Simulation summary

Calculations on Ge₂BiSbTe₅ (Cm, No. 8) with DFT-LDA (remark: doubtful: it includes the strain energy of another functional's geometry) yield an enthalpy of formation of -0.06 eV/atom.